Simulation summary

Compound; Space group; Case; Method; Remark; Result
ordered TiCo₂Ga₀.₅Al₀.₅; P4/mmm; P4/mmm configuration, 100% heteroatomic pairs; DFT (r2SCAN); -; mean atomic volume 12 Å^3/atom
Al2GeSe; I-42d; at 4 GPa; DFT (r2SCAN); -; "VRH shear modulus G 36.82 GPa; E_VRH 95.76 GPa; elastic stiffness c11 109.2 GPa; elastic stiffness c12 67.03 GPa; elastic stiffness c13 62.70 GPa"
ordered Hf₀.₂Zr₀.₈N; I4/mmm; (001) biaxial strain, ε = -1.2%; DFT (LDA); -; mean atomic volume 11 Å^3/atom
ScFeC2; Amm2; -; DFT (r2SCAN); doubtful; orbital magnetic moment of the most magnetic element 0.043 μ_B
ordered In₀.₅Al₀.₅P₀.₂₅As₀.₇₅; Cmm2; (001) biaxial strain, ε = +1.5%; mBEEF; -; "strain energy Es 4.797 meV atom⁻¹; mean in-plane stress (negative in compression) 1.623 GPa"
C₁₈H₄F₄N₄S₄; P1̄; P = 1 GPa; HSE06+D3; -; "theoretical lowest direct bandgap 2.259 eV; hole eff. mass (directional harmonic avg.) 1.677 m₀"
ordered HgS₀.₂₅Se₀.₂₅Te₀.₅; I4̄; (100) biaxial strain, ε = +1.6%; DFT-PBEsol; -; "strain energy Es 1.649 meV atom⁻¹; mean in-plane stress (negative in compression) 0.583 GPa"
LaMoO₆Sb; P312; -; DFT-PBEsol; -; mean atomic volume 14 Å^3/atom